Within HISS, CsIF6 (R-3) (-1% biaxial strain in the (10-10) plane) is found to have a calculated smallest direct gap of 5.791 eV.